Computed values

Formula; Space group; System; Functional; Result
Bi5Ca8S; I-4; neutral calcium vacancy defect (9-fold site), 28 atoms per supercell; WC; D(E) averaged from about 0.4 eV below to about 0.4 eV above E_F 0.125 states/eV per atom
N8Sc3Zr5; R-3m; oxygen substitutional on nitrogen (next to 3 Sc and 3 Zr), site fraction 1/16; DFT (PBEsol); substitution energy -1.80 eV